When Rb4ZnCdPbSn (Cm, #8) is calculated with PBEsol, the average distance d_avg from Zn to the 2 nearest atoms is 2.633 angstrom and the average distance d_avg from Cd to the 2 nearest atoms is 2.777 angstrom.
When Ba4Ca4ZnCd3 (Cm, #8) is calculated with r²SCAN, the average distance d_avg from Zn to the 2 nearest atoms is 2.809 angstrom and the average distance d_avg from Cd to the 2 nearest atoms is 2.926 angstrom.